Simulation summary

Sr3CrRh2O9 [P4/mmm, no. 123]
functional: DFT-r2SCAN
density: 6.21 g/cm3
cohesive energy (E_coh): 5.09 eV per atom
total DOS at the Fermi energy: 0.585 per eV per atom

KPdRuF7 [C2/c, no. 15]
functional: DFT-r2SCAN
density: 3.84 g/cm3
decomposition energy ΔEd (compound minus competing phases): 53 meV/atom
cohesive energy (E_coh): 3.81 eV per atom

tetragonal BaO2 [I4/mmm]
functional: DFT-PBE
density: 5.52 g/cm3
decomposition energy ΔEd (compound minus competing phases): -153 meV/atom
cohesive energy (E_coh): 4.59 eV per atom
lab value: density 5.43 g/cm³ (tetragonal)

beta-BaZn2As2
functional: r²SCAN+rVV10
density: 6.13 g/cm3
decomposition energy ΔEd (compound minus competing phases): 27 meV/atom
cohesive energy (E_coh): 3.16 eV per atom

MgPtO3 [R3c, no. 161]
functional: vdW-DF-cx
density: 8.39 g/cm3
decomposition energy ΔEd (compound minus competing phases): 10 meV/atom

RbLaTa2O7 [P4/mmm]
functional: r²SCAN+rVV10
density: 6.96 g/cm3
decomposition energy ΔEd (compound minus competing phases): 14 meV/atom
cohesive energy (E_coh): 7.04 eV per atom

ThTiAsH [P4/nmm, no. 129]
functional: DFT-r2SCAN
density: 8.52 g/cm3
decomposition energy ΔEd (compound minus competing phases): 58 meV/atom
cohesive energy (E_coh): 4.90 eV per atom
total DOS at the Fermi energy: 0.51 per eV per atom

BeP2O4F4 [I-42d, no. 122]
functional: r²SCAN+rVV10
density: 1.27 g/cm3
decomposition energy ΔEd (compound minus competing phases): 2 meV/atom
cohesive energy (E_coh): 5.09 eV per atom

InAlS2 [C2/m, no. 12]
functional: DFT-r2SCAN
density: 3.23 g/cm3
cohesive energy (E_coh): 3.89 eV per atom

PON [R3m, no. 160]
functional: DFT-PBE
density: 2.08 g/cm3
decomposition energy ΔEd (compound minus competing phases): 4 meV/atom
cohesive energy (E_coh): 5.05 eV per atom

BiHgF6 [Fm-3m, no. 225]
functional: DFT-r2SCAN
density: 5.16 g/cm3
cohesive energy (E_coh): 2.95 eV per atom
total DOS at the Fermi energy: 0.15 per eV per atom

Li2PbF6 [Fddd, no. 70]
functional: DFT-r2SCAN
density: 4.76 g/cm3
decomposition energy ΔEd (compound minus competing phases): 51 meV/atom
cohesive energy (E_coh): 3.83 eV per atom

PbBiTe4 [P-3m1, no. 164]
functional: r²SCAN+rVV10
density: 7.45 g/cm3
decomposition energy ΔEd (compound minus competing phases): 32 meV/atom
cohesive energy (E_coh): 2.83 eV per atom

Fe5O5(OH)3 [Cm, no. 8]
functional: DFT-r2SCAN
density: 4.50 g/cm3
decomposition energy ΔEd (compound minus competing phases): 61 meV/atom
cohesive energy (E_coh): 4.71 eV per atom
total DOS at the Fermi energy: 0.28 per eV per atom

MgPd3HgIn [P3m1, no. 156]
functional: DFT-r2SCAN
density: 10.80 g/cm3
decomposition energy ΔEd (compound minus competing phases): 20 meV/atom
cohesive energy (E_coh): 3.35 eV per atom
total DOS at the Fermi energy: 0.36 per eV per atom

Y2NiCrO6 [P21/c, no. 14]
functional: r²SCAN+U
density: 5.85 g/cm3

Ca3Ni4O8 [R-3m, no. 166]
functional: r²SCAN+U
density: 4.71 g/cm3
decomposition energy ΔEd (compound minus competing phases): 70 meV/atom

LaZn3P3 [P63/mmc]
functional: DFT-r2SCAN
density: 4.96 g/cm3
decomposition energy ΔEd (compound minus competing phases): 7 meV/atom
cohesive energy (E_coh): 3.40 eV per atom

Tl3VO6 [Cm, no. 8]
functional: r²SCAN+rVV10
density: 7.22 g/cm3
decomposition energy ΔEd (compound minus competing phases): 189 meV/atom
cohesive energy (E_coh): 4.20 eV per atom

PdRhO4 [P2/m, no. 10]
functional: DFT-PBEsol
density: 7.37 g/cm3
total DOS at the Fermi energy: 0.59 per eV per atom

Ti2Ta5Ga3C4 [P63/mmc, no. 194]
functional: DFT-r2SCAN
density: 10.98 g/cm3
decomposition energy ΔEd (compound minus competing phases): 3 meV/atom
total DOS at the Fermi energy: 0.39 per eV per atom

LiFe3O6 [R3, no. 146]
functional: DFT-r2SCAN
density: 4.77 g/cm3
cohesive energy (E_coh): 4.86 eV per atom

HoRhSi [I41md, no. 109]
functional: DFT-r2SCAN
density: 8.44 g/cm3
decomposition energy ΔEd (compound minus competing phases): 90 meV/atom
total DOS at the Fermi energy: 0.46 per eV per atom

kieserite-type MgSeO4·H2O [C2/c]
functional: DFT-r2SCAN
density: 3.18 g/cm3
decomposition energy ΔEd (compound minus competing phases): -31 meV/atom
cohesive energy (E_coh): 3.99 eV per atom

LiAlVF6 [P42nm]
functional: r²SCAN+U
density: 3.47 g/cm3
decomposition energy ΔEd (compound minus competing phases): 12 meV/atom

IrO2F2 [I41md, no. 109]
functional: DFT-r2SCAN
density: 6.42 g/cm3
cohesive energy (E_coh): 3.83 eV per atom

ScMnGe [P-62m, no. 189]
functional: DFT-r2SCAN
density: 5.53 g/cm3
decomposition energy ΔEd (compound minus competing phases): -48 meV/atom
cohesive energy (E_coh): 4.39 eV per atom
total DOS at the Fermi energy: 0.61 per eV per atom

Tl2MoBr4 [P4/mmm]
functional: r²SCAN+U
density: 5.45 g/cm3
decomposition energy ΔEd (compound minus competing phases): 35 meV/atom

Y2InGa2 [P4/mbm]
functional: DFT-r2SCAN
density: 6.27 g/cm3
decomposition energy ΔEd (compound minus competing phases): -29 meV/atom
cohesive energy (E_coh): 4.01 eV per atom
total DOS at the Fermi energy: 0.58 per eV per atom

Rh2CuGa [Fm-3m]
functional: DFT-r2SCAN
density: 10.77 g/cm3
decomposition energy ΔEd (compound minus competing phases): -1 meV/atom
cohesive energy (E_coh): 4.81 eV per atom
total DOS at the Fermi energy: 0.80 per eV per atom

Cs4Sn3I2Br10 [Cm]
functional: r²SCAN+rVV10
density: 4.43 g/cm3
decomposition energy ΔEd (compound minus competing phases): 22 meV/atom
cohesive energy (E_coh): 2.98 eV per atom

K2ReCl6 [P4/mmm, no. 123]
functional: DFT-HSE06
density: 3.18 g/cm3
lab value: K2ReCl6 (Fm-3m): density 3.34 g/cm³